formula, symmetry, system, method, remark, energy of substitution [eV]
TaNO, C2/m, "Re substituting for Ta (next to 3 N and 3 O), 1 in 12", PBEsol, doubtful: it relaxed to a cell whose proportions differ from the given one's by over 8%, 5.13
monoclinic Cu4 Hf3 Si4, C2/m, "In-for-Si substitution (In_Si) (3-fold site), 1 out of 12", SG4, doubtful: it includes the strain energy of another functional's geometry, 1.86
trigonal In1 S6 Ti3, P-3m1, "O-for-S substitution (O_S) (site 1 of 3), 1 out of 24", r2SCAN, doubtful: it includes the strain energy of another functional's geometry, -2.00
Rb2K4SbBi, P-6m2, "Ba substituting for Rb (next to 3 Bi and 6 K), 1 in 6", mBEEF, doubtful: it includes the strain energy of another functional's geometry, -0.54
tetragonal Ge2 Pt7 V1, I4/mmm, "Hf-for-vanadium substitution (Hf_V), 1 out of 5", r2SCAN, -, -2.60
tetragonal Ge1 V1 Zr1, I4/mmm, "Ti-for-vanadium substitution (Ti_V), 1 out of 10", PBEsol, -, -0.27
tetragonal Al5 Ti2 Zr1, I4/mmm, "Si-for-Al substitution (Si_Al) (next to 8 Al and 4 Zr), 1 out of 25", PBEsol, -, -0.06
monoclinic Ba2 Ge1 P2, P2_1/c, "Sn-for-Ge substitution (Sn_Ge), 1 out of 8", r2SCAN, -, 0.33
orthorhombic Hf3 N1 Zr6, Cmc2_1, "C-for-N substitution (C_N), 1 out of 4", r²SCAN+SOC, doubtful: it includes the strain energy of another functional's geometry, 2.20
monoclinic Al1 Ga3 In4 Sb8, Pm, "Hg-for-Ga substitution (Hg_Ga) (site 1 of 3), 1 out of 6", AM05, doubtful: it includes the strain energy of another functional's geometry, 0.53
chalcopyrite ZnSnAs2, I-42d, "Ta substituting for Zn, 1 in 8", PET-OMat-S (machine-learned potential), -, 1.98
M-type LuTaO4, C2/c, "Ru-for-Lu substitution (Ru_Lu), 1 out of 4", optB88-vdW, doubtful: it includes the strain energy of another functional's geometry, 9.62
trigonal Al3 Pt2, P-3m1, "Mg-for-Pt substitution (Mg_Pt), 1 out of 18", PBEsol, -, 3.11
hexagonal Ti, P6/mmm, "substitutional Ge dopant (Ge_Ti) (14-fold site), 1 out of 36", HSE06, -, -0.89
hexagonal As1 Ce1 Ni1, P-6m2, "Al-for-As substitution (Al_As), 1 out of 8", LDA, doubtful, 2.20
B1 CdO, -, "W-for-Cd substitution (W_Cd), 1 out of 16", r²SCAN+rVV10, -, 1.25